First-principles data

Within r2SCAN on HSE06 geometries, a pair made of a Sr-on-Hf substitution and a S-on-O substitution in monoclinic HfO₂ (charge +1, spin 1/2, on the O site with 3 Hf at a mean 2.08 Å, about C1 symmetry, nucleus: O with 3 Hf at 2.04 to 2.13 Å, 2.55 Å from the atom with the most spin) (remark: this charge is never the stable one; in a test radical the isotropic part was over 25% off the all-electron value) is found to have an isotropic ¹⁷O hyperfine coupling a of -20.8 MHz and an axial ¹⁷O hyperfine coupling b (A∥ = a + 2b) of -9.72 MHz.
The reaction O-H* + Ti(C5Me5)(OMe)3 → O-Ti(C5Me5)(OMe)2* + MeOH (first ligand exchange) on hydroxylated α-Al₂O₃(0001) surface with 15.3 nm⁻² of bridging OH (1.37 nm² cell) was studied in HSE06-D3(BJ)//r2SCAN+rVV10, where its calculated gap of the thin slab with its surface states (before the step) equals 5.60 eV, its highest occupied level of the slab (before the step, relative to vacuum) equals -6.36 eV, its lowest unoccupied level of the slab (before the step, relative to vacuum) equals -0.76 eV and its calculated gap of the thin slab with its surface states (at the transition state) equals 3.69 eV.
Within HSE06 on r2SCAN geometries, a Zn atom (bonded to 4 O; 3.64 Å from the defect) at an O vacancy (charge 0; the missing O was bonded to 4 Zn; nearest metals Zn at 1.6 Å, Zn at 1.7 Å, Zn at 1.8 Å, Zn at 2.5 Å and In at 3.0 Å) in In-Zn-O in the amorphous phase (In:Zn at. ratio 1:5) (remark: such values missed their lab check; a learned potential made the glass; it may ionize in a larger cell; the sign means little, as η is near 1) is found to have a quadrupole coupling C_Q of ⁶⁷Zn of -38.0 MHz.
Within TASK, nitrogen vacancy (V_N) in the vicinity of the Al₂SiO₅/GaN(0001) interface (6.1 Å into the GaN from interface 2, the N face, (000-1), of GaN against Al2SiO5, at a site bonded to 4 Ga) (remark: one site in one model; the same calculation in HSE06 missed its lab check) is found to have an effective correlation energy U (charge +1) of 2.72 eV and an effective correlation energy U (charge 0) of -0.16 eV.
Within r2SCAN+rVV10, a parallel bilayer of Sb2Te3 in AbCaB AbCaB stacking (sites lettered from the bottom, anions in capitals) (remark: not checked against measurements) is found to have a valence band maximum relative to the vacuum above (at 0.08 of the way from Γ to K) of -4.893 eV, a share of the valence band maximum on layer 1 from the bottom of 50 %, a share of the valence band maximum on layer 2 from the bottom of 50 %, a conduction band minimum relative to the vacuum above (at 0.14 of the way from Γ to M) of -4.237 eV, a share of the conduction band minimum on layer 1 from the bottom of 50 % and a share of the conduction band minimum on layer 2 from the bottom of 50 %.
the reaction MoO2(acac)2* → MoO(acac)2* + O* on Mo(110) precovered with 1.7 acac per nm² (1.75 nm² cell, acac: acetylacetonate) was studied in harmonic transition-state theory on RPBE//rev-vdW-DF2 (remark: the saddle has no imaginary mode on a rigid slab; the layer rearranges into a higher form than its reference, and a lower one may exist; the search may have missed a lower arrangement of the layer; may be too fast, as any rise to the separated fragments isn't counted), where its log10 of the forward rate constant in s⁻¹ (200 °C) equals 1.0, its log10 of the forward rate constant in s⁻¹ (300 °C) equals 3.0, its log10 of the forward rate constant in s⁻¹ (400 °C) equals 4.4 and its log10 of the reaction probability per collision from the gas (300 °C, if the layer doesn't block it) equals -9.1.
Within ωB97X-D3(BJ), gaseous Cu(NH3)⁻ (singlet, in loosely held pieces, anion of: amminecopper) is found to have a Hirshfeld charge on the Cu atom of -0.87 e.
A Ga atom (neighbours O at 1.81, 1.86 and 1.88 Å; H at 1.58 Å; nearest metal Ga at 2.90 Å; 1.58 Å from the defect) at an O vacancy holding one H (charge 0; as H on metal; the missing O was bonded to 1 In and 2 Ga; nearest metals Ga at 1.7 Å, In at 2.1 Å, Ga at 2.4 Å, In at 3.0 Å and Ga at 3.6 Å) in In-Ga-O in the amorphous phase (In:Ga at. ratio 1:2) was studied in HSE06 on r2SCAN geometries (remark: not checked against measurements; a learned potential made the glass; it may ionize in a larger cell; this method's Ga and In couplings were 30 to 70% too small in two measured radicals; the isotropic part lacks core polarization; this form is never the stable one in HSE06), where its isotropic ⁶⁹Ga hyperfine coupling equals 125 MHz, its principal ⁶⁹Ga hyperfine value (smallest in size) equals 114 MHz, its principal ⁶⁹Ga hyperfine value (middle in size) equals 115 MHz and its principal ⁶⁹Ga hyperfine value (largest in size) equals 145 MHz.
the reaction Hf(MeCp)(NH3)* → Hf(NH3)* + (MeCp)* on Hf/N-terminated HfN(100) was studied in harmonic transition-state theory on r2SCAN+rVV10//rev-vdW-DF2 (remark: the same calculation in rev-vdW-DF2 missed its lab check on barriers; the saddle has no imaginary mode on a rigid slab; DFT didn't follow the whole path), where its log10 of the forward rate constant in s⁻¹ (200 °C) equals 1.6, its log10 of the forward rate constant in s⁻¹ (300 °C) equals 3.6, its log10 of the forward rate constant in s⁻¹ (400 °C) equals 5.0 and its log10 of the backward rate constant in s⁻¹ (300 °C, per site at unit coverages) equals 8.1.
Within HISS, a missing arsenic atom with 2 added hydrogen atoms near the interface of Al₂O₃ with the cation-terminated In₀.₅Ga₀.₅As(001) substrate (2.0 Å into the In0.5Ga0.5As from interface 1, the upper cation-terminated (001) face of In0.5Ga0.5As against Al2O3) (remark: one site in one model; a metastable level in HSE06; the passivant doesn't stay bonded at the defect; includes a wider rearrangement of the stack; its depth differs with its charge; the same calculation in HSE06 missed its lab check) is found to have a transition level above valence band of In0.5Ga0.5As (+5/+4) of 0.31 eV, a transition level above valence band of In0.5Ga0.5As (+3/+2) of 0.47 eV and a transition level above valence band of In0.5Ga0.5As (+2/+1) of 0.08 eV.
the reaction COOH* → CO2* + H* on Al-terminated Ni2Al3(10-11) was studied in optB88-vdW//rev-vdW-DF2 (remark: not checked against measurements), where its reaction energy (each species adsorbed separately) equals -0.94 eV.
Within HSE06, amorphous SnO₂ containing an H_i defect (156-atom sample no. 4) (remark: a learned potential made the glass; the activation energy is too high, to judge by measurements on In-Ga-Zn oxides) is found to have a long-range migration barrier from the deepest site (charge +1) of 1.18 eV.
Within r2SCAN on HSE06 geometries, a pair made of interstitial F and a Ge-on-Zr substitution in m-ZrO₂ (charge 0, spin 1/2, about C1 symmetry, nucleus: F with 3 Zr at 2.15 to 2.64 Å and 3 O at 2.40 to 2.46 Å, part of the defect, 2.4 Å from the atom with the most spin) (remark: a lower, rearranged state exists; in a test radical the isotropic part was over 25% off the all-electron value) is found to have an isotropic ¹⁹F hyperfine coupling a of -7.20 MHz and an axial ¹⁹F hyperfine coupling b (A∥ = a + 2b) of -2.95 MHz.
A pair made of a Sc-on-Ga substitution and a Ca-on-Ga substitution in alpha-GaN (charge 0, spin 1/2, about C1 symmetry, nucleus: Sc with 4 N at 2.01 to 2.08 Å, part of the defect, 4.9 Å from the atom with the most spin) was studied in r2SCAN on HSE06 geometries (remark: transition-metal guests' couplings missed their lab check), where its isotropic ⁴⁵Sc hyperfine coupling a equals -0.15 MHz and its axial ⁴⁵Sc hyperfine coupling b (A∥ = a + 2b) equals 0.12 MHz.
the gas-phase dissociative ionization e⁻ + PtCl2(tmeda) → PtCl2 + tmeda⁺ + 2 e⁻ (tmeda: tetramethylethylenediamine) was studied in r2SCAN-D4//ωB97X-D3(BJ) (remark: not checked against measurements), where its thermochemical threshold energy at 0 K equals 9.70 eV.
ZnTe:Al (F-43m, [Al] = 1.1×10²¹ cm⁻³, 6.25% of the Zn sublattice) (periodic array of neutral dopants, at the undoped r2SCAN+rVV10 lattice, no spin-orbit coupling) was studied in TASK on r2SCAN geometries (remark: the same calculation in HSE06 missed its lab check), where its calculated change in the band gap on doping (between the host-like band edges) equals 0.001 eV.
the aqueous cleavage of the Ti-N bond of Ti(OOH)(OH)2-NHTi(OH)3 (a cluster model of titanium nitride in peroxide) by acid hydrolysis with H3O⁺ (3 further explicit waters, etchant at 1 mol/L, hydrolysis) was studied in ωB97M-V/C-PCM//B3LYP-D4 (remark: this method missed its lab check; the metal has fewer neighbors than in many solids, so may react far more easily than its film; the metal may hold too few waters; ωB97M-V's barriers on metals are below measured ones; forms with a further bridge, which can be much lower, were left out), where its Gibbs energy barrier at 25 °C (largest rise from the reactants or any minimum reached first) equals 15.9 kJ/mol and its log10 of the Eyring rate per bond in s⁻¹ (25 °C, 1 mol/L of etchant) equals 10.0.
The reaction Zr* + 4 F* + 4 CF3COOH(g) → Zr vacancy + Zr(CF3COO)4(g) + 4 HF(g) at a top Zr atom (originally bonded to 6 F; already out on the surface, 6.4 Å from its lattice site) on fluorinated monoclinic ZrO₂(1̄11) surface at a F coverage of 18.0 nm⁻² (in a rebuilt form of the surface, 1.33 nm² cell) was studied in rev-vdW-DF2//r2SCAN+rVV10 (remark: r2SCAN+rVV10 missed its lab check on which materials etch; the surface has many rebuilt forms, and lower ones may exist; the surface is metastable, as it has a lower form), where its overall reaction energy per atom removed equals 3.04 eV.
Within r2SCAN+rVV10//rev-vdW-DF2, the SiH₂I₂* → SiH₂I* + I* step on Si-terminated C54-TiSi₂(111) at an I precoverage of 5.9 nm⁻² (1.36 nm² cell) (remark: not checked against measurements; the surface itself rearranges; the layer has a lower arrangement that the search missed) is found to have a reaction energy (each species adsorbed separately) of 0.16 eV.
Within HSE06 on r2SCAN geometries, R3m InGaZnO₄ with 25% of the Zn atoms replaced by Sb (3.1×10²¹ cm⁻³) (crystal with Ga and Zn in separate layers, periodic array of neutral dopants, at the undoped r2SCAN lattice, site symmetry 1, no spin-orbit coupling) (remark: not checked against measurements; the host is distorted throughout the cell; another form is close in energy, and other methods may prefer it; the Fermi level is uncertain) is found to have a Fermi level above the conduction band edge of 1.395 eV.
Within PBE0-D3(BJ)/SMD//B3LYP-D4, Si–Si bond scission by OH⁻ in water for the silicon model cluster Si(SiH₃)(OH)₂–SiH₃ (6 further explicit waters, etchant at 1 mol/L, associative path) (remark: this method missed its lab check; the change with temperature is unreliable) is found to have a log10 of the Eyring rate per bond in s⁻¹ (80 °C, 1 mol/L of etchant) of 3.9.
Within r2SCAN+rVV10, wurtzite AlN with Y on 16.7% of the cation sites, with the dopants filling whole columns along c (stress-free, Al40Y8N48 cell, lowest unconstrained path found for polarization reversal in 48 formula units) (remark: not checked against measurements) is found to have a switching barrier of 76.5 meV per formula unit.
Within rev-vdW-DF2, the band of the O-H stretch of hydrogen-bonded OH bonded to Hf and Si (one mode per cell) at the reacting site before the step O-H* + O-Hf(OH)3* → (O)2Hf(OH)2* + H2O (earlier: HfCl4 binds at O-H and loses Cl as HCl, then H2O replaces the grafted group's Cl with OH, releasing HCl (three times)) on amorphous SiO₂ with 4.1 OH/nm² (1.5 nm² cell) (remark: not checked against measurements; one small patch, and a learned potential made the glass) is found to have an infrared intensity (per cell, field normal to the surface) of 97 km/mol.
A pair made of a Mg-on-Al substitution and a Ca-on-Al substitution in wurtzite AlN (charge -1, spin 1/2, about Cs symmetry, nucleus: Al with 4 N at 1.89 Å, 4.15 Å from the atom with the most spin, mean of 2 alike) was studied in HSE06 (remark: the isotropic part lacks core polarization), where its principal ²⁷Al hyperfine value (smallest in size) equals 0.21 MHz, its principal ²⁷Al hyperfine value (middle in size) equals 0.30 MHz and its principal ²⁷Al hyperfine value (largest in size) equals 1.01 MHz.
An O atom (in CO; bonded to C) of the adsorbed product of the step CoCp(CO)2 → Co(C5H5)(CO)* + CO* on bare Cu(111) (coverage 1.14 per nm²) was studied in RPBE ΔSCF on r2SCAN+rVV10 geometries (remark: its lab check passed, but had no case like this; not fully relaxed in its magnetic state; the product may have lower forms), where its core-level O 1s binding energy (from the Fermi level, calibrated to one measured line) equals 531.38 eV.
interstitial O near the GeO₂/Ge(001) interface (5.2 Å into the amorphous GeO2 from interface 1, bonded to 1 Ge + 1 O at charge 0, bonded to 2 Ge at charge -2, Fermi level at the VBM of Ge, against O2 molecules) was studied in r2SCAN (remark: one site in one model; the defect moves or rebonds away from this site; its depth differs with its charge; not checked against measurements), where its formation energy (charge -2) equals 0.52 eV.
Within HSE06, Bi on Mg's site in MgZn3Se4 (space group P-43m) (an ordered alloy) (remark: a charge may not be stable; a further charge may be stable) is found to have a highest stable charge of 1 e.
Within r2SCAN, polar Pca2₁ ZrO₂ with cation-site fractions of 6.25% Y and 3.12% W (stress-free, one quasi-random Zr29Y2WO64 cell) (remark: not checked against measurements) is found to have a lattice constant a of 5.297 Å, a lattice constant b of 5.085 Å and a lattice constant c of 5.110 Å.
A pair made of a substitutional Pt dopant and a substitutional B dopant in diamond cubic Si (space group Fd3̄m, no. 227) (net spin 0 μB at charge +1 and 1 μB at charge 0) was studied in r2SCAN (remark: from an extrapolated curve; such barriers missed their lab check, and real ones can be far lower), where its classical capture barrier from the configuration-coordinate curves (electron capture at charge +1) equals 1.06 eV.
Within r2SCAN, an O vacancy holding two H (charge 0) in amorphous Ga-Zn oxide (Ga:Zn = 5:1) (remark: not checked against measurements; a learned potential made the glass; with the core hole its sign may differ; some sites include a lasting rearrangement of the glass) is found to have an initial-state O 1s binding-energy shift (averaged over the O within 4 Å of the defect, relative to the same atoms without it, mean over 8 sites) of -0.03 eV, an initial-state O 1s binding-energy shift (averaged over the O within 4 Å of the defect, relative to the same atoms without it, lowest of 8 sites) of -0.10 eV, an initial-state O 1s binding-energy shift (averaged over the O within 4 Å of the defect, relative to the same atoms without it, highest of 8 sites) of 0.04 eV and a scatter (1σ) of the initial-state O 1s binding-energy shift (among 8 sites, each averaged over the O within 4 Å of the defect, relative to the same atoms without it) of 0.05 eV.
gaseous BH2(OH) (name: hydroxyborane) was studied in G0W0@ωB97X-D3(BJ)//ωB97X-D3(BJ), where its binding energy of occupied level 1 (counted from the highest, with levels of like energy grouped) equals 12.2 eV, its binding energy of occupied level 2 (counted from the highest, with levels of like energy grouped) equals 13.8 eV, its binding energy of occupied level 3 (counted from the highest, with levels of like energy grouped) equals 14.8 eV, its binding energy of occupied level 4 (counted from the highest, with levels of like energy grouped) equals 16.5 eV and its binding energy of occupied level 5 (counted from the highest, with levels of like energy grouped) equals 19.8 eV.
Within HSE06, an interstitial N atom close to the interface between SiO₂ and Si(001) (model no. 2) (1.3 Å into the Si from interface 1, bonded to 3 Si at charge +1, bonded to 3 Si at charge -1, Fermi level at the VBM of Si, against N2 molecules) (remark: one site in one model; not checked against measurements) is found to have a formation energy (charge +1) of -0.82 eV.